Simulation summary

With PBEsol, we obtain for Er-doped polar orthorhombic ZrO₂ (Pca2₁) with Er on 6.25% of cation sites and charge-compensating vacancies on 1.56% of O sites ((111) film at 0% biaxial strain, one quasi-random Zr30Er2O63 cell) (remark: not checked against measurements; 4f levels left out) a computed band gap (counting any defect levels) of 3.3 eV.
With HSE06 on r2SCAN+rVV10 geometries, we obtain for ZrO₂ in the polar orthorhombic phase (space group Pca2_1, No. 29) with uncompensated V_O on 4.69% of O sites (stress-free, Zr32O61 cell) (remark: not checked against measurements) a computed band gap (counting any defect levels) of 2.2 eV.
Calculations on monoclinic (P21/c) HfO2 with Al on 3.12% of the cation sites and Ta on 3.12% of the cation sites (stress-free, one quasi-random Hf30AlTaO64 cell) with HSE06 on r2SCAN+rVV10 geometries (remark: not checked against measurements) yield a computed band gap (counting any defect levels) of 5.2 eV.
Calculations on Hf₀.₅Zr₀.₅O₂:Ti (Pca2₁, Ti on 9.38% of cation sites) (stress-free, one quasi-random Zr15Hf14Ti3O64 cell, uniform polarization reversal through the tetragonal structure) with HSE06 on r2SCAN+rVV10 geometries yield a computed band gap (at the transition state) of 4.9 eV.